Simulation summary

Within B3LYP, trigonal PbSnLa<sub>2</sub>Cs<sub>2</sub>F<sub>12</sub> in P3 (remark: doubtful: it includes the strain energy of another functional's geometry) is found to have a mixing energy relative to CsLaPbF<sub>6</sub> and CsLaSnF<sub>6</sub> in the P321 structure of 0.449 meV/atom.